{"compound": "a free-standing (111) film of 5 cation layers cut from monoclinic (P21/c) ZrO2", "system": "with 3 HCl taken up on each face per 49 Å² cell", "method": "r2SCAN+rVV10", "remark": "not checked against measurements", "mean bond distance from surface OH to its 3 neighbouring cations [Å]": 2.21, "average Bader charge of surface OH bonded to 3 cations [e]": -0.68}